Calculated properties

[r2SCAN meta-GGA] La2W2Si2C [C2/m], (001)-oriented surface, LaSi-terminated, with W beneath: specific surface energy = 1.12 J/m2
[HSE06 hybrid DFT] MgO [Fm-3m], fluorine-hydrogen pair (F(O)–H(i)): complex binding energy (positive = bound) for F(O)[1+] + H(i)[1+] ⇌ (F(O)–H(i))[2+] = -0.38 eV, complex binding energy (positive = bound) for F(O)[1+] + H(i)[1-] ⇌ (F(O)–H(i))[0] = 1.90 eV
[HSE06 on a learned potential's paths] Pb3Ga3Ge2SbO14 [P321], Pb migration by the interstitial mechanism, charge: 2, path: the easiest: migration barrier = 0.38 eV
[r2SCAN meta-GGA] Ba3ZrRuO7 [I4mm], (101)-oriented surface, Ba-terminated, with O, Ba and O beneath and, on the other side, O-terminated, with Ba, O and ZrO beneath: surface energy averaged over both terminations = 1.05 J/m2, directionally averaged mean tensile surface stress f = 1.9 N/m